{"compound": "the aqueous oxidation of the Ge-Si bond of GeH2(SiH3)-SiH3 (a cluster model of SiGe) by H2O2", "system": "1 further explicit water, etchant at 1 mol/L, multistep oxidation", "method": "ωB97M-V/SMD//B3LYP-D4", "remark": "this method missed its lab check", "G_rel of the reactant complex (RC) at 25 °C, with the infinitely separated reactants set to zero [kJ/mol]": 26.1, "G(TS1) − G(separated reactants) for Si–O formation at 25 °C [kJ/mol]": 140.3, "Gibbs energy of the uncleaved intermediate referenced to infinitely separated reactants at 25 °C [kJ/mol]": 136.2, "Gibbs energy of the second transition state relative to the separated reactants (Ge-O forms, Ge-Si breaks and O-O breaks, 25 °C) [kJ/mol]": 136.5, "ΔGPC relative to isolated reactants (T = 25 °C) [kJ/mol]": -400.0}
{"compound": "reaction Ru(acac)2(CO)2* → Ru(acac)(CO)2* + acac* on Al-terminated RuAl(100) precovered with 2.5 CH3 per nm²", "system": "1.61 nm² cell, acac: acetylacetonate", "method": "rev-vdW-DF2", "dTS(Ru-O), breaking bond [Å]": 3.01, "TS imaginary mode frequency with a frozen slab (absolute value) [cm^-1]": 69, "net Bader charge on the adsorbate in the activated complex [e]": -2.80, "zero-point energy correction to the forward activation energy [eV]": -0.05}
{"compound": "wurtzite-type ZnO with cadmium substituted on 8.33% of the cation sites", "system": "single-domain (0001) epitaxial film, -3% biaxial strain, alloy modeled by one Zn44Cd4O48 SQS", "method": "r²SCAN+rVV10", "remark": "not checked against measurements", "piezoelectric tensor component e33 [C/m²]": 1.02, "piezoelectric tensor component e31 [C/m²]": -0.86, "piezoelectric tensor component e15 [C/m²]": -0.68, "piezoelectric modulus e31,f of a laterally clamped film [C/m²]": -1.35}
{"compound": "aqueous complexation of [Co(H2O)6]²⁺ by C6H6NO6³⁻ yielding [Co(C6H6NO6)(H2O)2]⁻ plus 4 H2O", "system": "ligand, in any protonation state: nitrilotriacetate", "method": "ωB97M-V/C-PCM//B3LYP-D4 with no outer waters", "remark": "the same calculation in ωB97M-V/SMD missed its lab check", "log10 of the complex formation constant at 25 °C": 41.3}
{"compound": "α-cristobalite SiO2(101) with 4.9 single silanols per nm²", "system": "band of the bend of CH bonded to two C and Ru (mixed with the skeletal bend at CH bonded to two C and Ru; the 6th highest in wavenumber of 6 such; 5 modes per cell) at the reacting site after the step O-H* + RuCpEt(CO)2 → O-Ru(C5H5)(CO)2* + C2H6, 1.6 nm² cell", "method": "rev-vdW-DF2", "remark": "not checked against measurements; the product may have lower forms", "out-of-plane IR intensity per cell [km/mol]": 14}
{"compound": "step *Ir(acac)3 + *O → *Ir(CH3C(O)CHC(CH2)O)(acac)2 + *OH on the (100) facet of iridium", "system": "acac: acetylacetonate", "method": "optB88-vdW//rev-vdW-DF2", "remark": "this method puts whole depositions too far uphill", "reaction energy at infinite separation of the adsorbed species [eV]": -1.54}
{"compound": "monoclinic-phase (001) HfO2 on top of a-SiO2", "system": "Hf atom (bonded to 5 O at 1.92 to 2.18 Å; 2.2 Å from the defect's centre; 1.2 Å into the monoclinic HfO2 from the interface) at an O vacancy (charge +2; 0.7 Å into the monoclinic HfO2 from the interface) in a stack", "method": "HSE06 ΔSCF", "remark": "atoms' shifts narrowly missed their lab check; one small model of the interface; the frozen core made Hf's shifts 21% too large in test molecules", "Hf 4f binding energy shift with respect to the same atom without the defect [eV]": 1.34}
{"compound": "gaseous BMe2(CH2SiMe3)⁺", "system": "doublet, cation of: dimethyl(trimethylsilylmethyl)borane", "method": "ωB97X-D3(BJ)", "maximum Hirshfeld spin on an individual methyl ligand": 0.17, "Hirshfeld spin population on the trimethylsilylmethyl ligand": 0.71}